First-principles data

Sr3BiO6 [R-3], (11-20) surface, ending in O over Sr and, on the other side, ending in O over 2 Sr / r2SCAN meta-GGA / avg. surface energy γs 0.74 J m-2 / tensile surface stress averaged over both faces and all in-plane directions 0.2 N/m
Fe3VZr2 [R-3m], (01-12) surface plane, Zr termination above 2 Fe and, on the other side, VFe termination above Zr / r2SCAN meta-GGA / avg. surface energy γs 2.44 J m-2 / tensile surface stress averaged over both faces and all in-plane directions 1.5 N/m